Calculated properties

Substitutional beryllium on the indium site in ZB InP (N_defect = 1e20 cm^-3, charge state -1, free-carrier scattering omitted) was studied in PBEsol (partly with r2SCAN force constants) + T-matrix and Boltzmann transport (remark: the same calculation in r2SCAN missed its lab check on dopants that give free carriers; the defect's scattering is probably a little low), where its lattice thermal conductivity (LTC) at T = 200 K equals 35.9 W m-1 K-1, its lattice thermal conductivity (LTC) at T = 400 K equals 19.7 W m-1 K-1 and its lattice thermal conductivity (LTC) at T = 600 K equals 13.0 W m-1 K-1.
Copper at an interstitial site in trigonal YOF was studied in HSE06 hybrid DFT (remark: a lower state may be missing; this method missed its lab check on levels), where its emission FWHM at 300 K for electron capture in charge state +2 equals 0.71 eV.